Calculated properties

Crystal; Space group; Case; Method; E_hull after complete Li extraction [meV per atom]
Li4Fe5(PO4)6; P-1; element: Li; r2SCAN meta-GGA; 88
CrLiO₆Si₂; C2/c; element: Li; r2SCAN+U; 115
Co₂Li₃O₁₁P₃; P1; element: Li; r2SCAN+U; 99
FeLiO₄Si; Pc; element: Li; r2SCAN+U; 326
Li2Mn(SO4)F2; P-1; element: Li; r2SCAN+U; 141
Li5Fe3F12; P1; element: Li; r2SCAN+U; 34
CrLiO₄Si; Cmcm; element: Li; r2SCAN+U; 177
Ge₂LiMnO₆; C2/c; element: Li; r2SCAN+U; 122
CoF₃LiO₃S; P1̄; element: Li; r2SCAN+U; 52
LiNi4O4F; I4/mmm; element: Li; r2SCAN+U; 94
F₂Li₂O₄PV; C2; element: Li; r2SCAN+U; 80